Calculations on Sr2CuF6 (space group Cmce) with r²SCAN+U+rVV10 yield a ΔEf of -3.47 eV per atom.
With r²SCANh, we obtain for Sr₂₀Au₇InO₃₂ (space group I4̄2m, No. 121) a ΔEf of -2.21 eV per atom.